Computed values

## clean (110)-oriented RuO2 surface, surface O atom (bonded to 3 Ru; 2.4 Å below the surface's top heavy atom; one of 6 alike)
r²SCAN+rVV10 results
shortest O–Ru bond: 1.93 Å
maximum bond distance r_max(O–Ru): 2.04 Å

## Ru(0001)-(2×2) with 0.25 ML of O in hcp sites, surface O atom (bonded to 3 Ru, and to Hf of the adsorbate; 0.2 Å above the adsorbate-free surface's top heavy atom) beside intact adsorbed HfCl4, areal coverage of 0.99 per square nanometer
r²SCAN+rVV10 results
shortest O–Ru bond: 2.13 Å
maximum bond distance r_max(O–Ru): 2.14 Å
surface–adsorbate O–Hf bond length: 2.01 Å